DFT results

| Compound | Case | Functional | Remark | Result |
|---|---|---|---|---|
| bare TiN(100) | MoCl5 adsorbed on a full inhibitor layer of pentanenitrile (bound by BuCN → C5H8N* + ½ H2; 2.8 per nm²), less one molecule per cell,, 1.78 nm² cell | transition-state theory on r²SCAN+rVV10 | not checked against measurements; its electronic state is in doubt; with estimated vibrations | Arrhenius activation energy of molecular desorption at 400 °C 5.53 eV; lg(A/s⁻¹) for desorption of the undissociated molecule, T = 400 °C 19.3; log10 of the rate coefficient for molecular desorption in s⁻¹ at 250 °C -34.1; log10 of the rate coefficient for molecular desorption in s⁻¹ at 400 °C -22.2; log10 of the rate coefficient for molecular desorption in s⁻¹ at 550 °C -14.6 |
| amorphous HfO2 with 6.7 F per nm² | reaction F* + HfCl4 → Cl* + HfFCl3 at a full inhibitor layer of aniline (bound by aniline → aniline*; 3.3 per nm²), less one molecule per cell,, 1.19 nm² cell, gas at 10 Pa | transition-state theory on HSE06-D3(BJ)//r²SCAN+rVV10 | not checked against measurements; one patch of a glass that a learned potential made; the slab has a lower form; with estimated vibrations | Arrhenius activation energy E<sub>a</sub> with the adsorbed state as initial state, T = 250 °C 0.07 eV; log10 k<sub>fwd</sub> (k<sub>fwd</sub> in s⁻¹, adsorbed reactant) at 250 °C 12.5; log k<sub>b</sub> (base 10, backward reaction, s⁻¹) at 250 °C 3.9; Arrhenius desorption energy E<sub>des</sub> of the gaseous product, T = 250 °C 2.27 eV; log10 of the desorption rate constant of the gaseous product in s⁻¹ at 250 °C -3.7; log10 of the reaction probability at 250 °C 0.0 |
| NH<sub>2</sub>-covered SiO<sub>2</sub>(101) in the α-cristobalite phase with an areal density of 4.9 NH<sub>2</sub>/nm² | reaction N-H* + Hf(MeCp)2Me(OMe) → N-Hf(MeCp)2(OMe)* + CH4 (Hf(MeCp)2Me(OMe) = methoxo(methyl)bis(methylcyclopentadienyl)hafnium), slab cell with a surface area of 1.63 nm² | optB88-vdW//r²SCAN+rVV10 | not checked against measurements; the slab has a lower form; the surface is metastable, as it has a lower form | reaction energy from the separated reactants to the adsorbed products -2.04 eV; overall energy change of reaction from isolated reactants to isolated products -1.74 eV; by-product desorption energy 0.31 eV |
| bare W(110) | reaction HfI4 → HfI4* (between the inhibitors) at a full inhibitor layer of bis(dimethylamino)dimethylsilane (bound by SiMe2(NMe2)2 → SiC4H12N* + C2H6N*; 1.3 per nm²), 1.48 nm² cell, gas at 10 Pa | transition-state theory on r²SCAN+rVV10 | not checked against measurements; from a constrained structure, not a true saddle; the inhibitors move aside, over an unknown barrier; the top may be a constrained point on the way into the layer; with estimated vibrations | log10(net TOF / s⁻¹) at 250 °C, without competing reactions -6.2; log10(net TOF / s⁻¹) at 350 °C, without competing reactions -5.5 |
| clean Ru(0001) surface | reaction [C4H10O3Si]H* + HfCp(NMe2)3 → [C4H10O3Si]Hf(C5H5)(NMe2)2* + HNMe2 (HfCp(NMe2)3 = (cyclopentadienyl)tris(dimethylamido)hafnium) at a full inhibitor layer of butyltrihydroxysilane (bound by Si(nBu)(OH)3 → SiC4H11O3* + ½ H2; 5.1 per nm²), less one molecule per cell,, slab cell with a surface area of 1.57 nm² | optB88-vdW//r²SCAN+rVV10 | not checked against measurements; a product has no bond to the surface, and might desorb; the reference layer relaxed to a lower form | reaction energy from the separated reactants to the adsorbed products -0.23 eV |
| bare Cu(100) | reaction RuO4 → RuO3* + O*, 1.01 nm² cell | rev-vdW-DF2//r²SCAN+rVV10 | r2SCAN+rVV10 missed its lab check on barriers; a higher saddle may lie on the way; the path was followed in a higher electronic state | activation energy from the adsorbed state 0.26 eV; energy of the transition state with respect to the separated reactants -2.37 eV |